Simulation summary

| formula | space group | method | result |
|---|---|---|---|
| Cr4TaN5 | P-6m2 | r2SCAN | density 8.21 g/cc; decomposition energy ΔE_d (compound minus competing phases) 54 meV atom⁻¹; E_coh per atom 5.49 eV per atom |
| Ba2PtI2 | R-3m | r2SCAN+rVV10 | density 5.72 g/cc; E_coh per atom 4.12 eV per atom |
| arsenic trifluoride (AsF3) | P2_12_12_1 | r2SCAN+rVV10 | density 3.50 g/cc; E_coh per atom 3.72 eV per atom |
| Hf2SeBr5 | Amm2 | r2SCAN+rVV10 | density 5.72 g/cc; decomposition energy ΔE_d (compound minus competing phases) 55 meV atom⁻¹; E_coh per atom 4.43 eV per atom; total DOS at the Fermi energy 0.13 per eV per atom |